Calculations on ZnAl35As36 in P-3m1 (no spin) with DFT-r2SCAN yield a calculated band-gap energy of 0.0 eV.